Computed values

Sc₂BiO (space group P4/nmm)
functional: r²SCAN
remark: metallic, and in good metals electrons carry most of the heat
electronic thermal conductivity by Wiedemann Franz at 300 K: 17 W/(m K)
bulk over shear modulus: 2.49
longitudinal sound speed: 4.56 km/s
transverse sound speed: 2.33 km/s
mean sound speed: 2.61 km/s
Debye temperature: 293 K
minimum lattice thermal conductivity: 0.73 W/(m K)

Y₂Au₄Zn₃ (space group Cmce)
functional: r²SCAN
interband ε2 (3 eV): 8.0
interband ε2 (5 eV): 7.1